DFT results

formula; space group; case; method; volume per atom [A^3/atom]
CdI2-type VI2; P-3m1; +3% uniaxial strain along [1-100]; HSE06+D3; 33.9
Mn2N; P63/mmc, hexagonal; ε_biax = +3.6% in the (0001) plane; OFR2; 9.0
Hf2ZnGa5; Cmmm; -; HISS+SOC; 16.8
BaAsSi; P-6m2, hexagonal; -; DFT (PBEsol); 26.5